a-InGaZnO₄ at a low density of 5.53 g/cm³, H atom (neighbours In at 1.69 Å (which has 4 O); nearest O at 2.42 and 2.87 Å) at an O vacancy holding two H (charge 0; as two H on metals; the missing O was bonded to 1 In, 1 Ga and 1 Zn; nearest metals Zn at 2.6 Å, In at 2.6 Å, Ga at 2.7 Å, Zn at 2.9 Å and Zn at 3.2 Å) by r²SCAN (remark: such values missed their lab check, which had only other elements; a learned potential made the glass) → C_Q(²H) 0.069 MHz, electric-field-gradient (EFG) asymmetry η 0.07